[PBE] SnZn₄S₃Se₂ (R3m, No. 160) (remark: without LO-TO splitting): top zone-centre optical mode = 320 1/cm
[PBE] LiIn (Fd-3m) (remark: without LO-TO splitting): top zone-centre optical mode = 266 1/cm
[PBEsol] Ba₃Au₂O₆ (I4/mmm, No. 139) (remark: without LO-TO splitting): top zone-centre optical mode = 559 1/cm
[MACE-MPA-0 (machine-learned potential)] Ir₂NiRhAl₈ (C222, No. 21) (remark: without LO-TO splitting): top zone-centre optical mode = 358 1/cm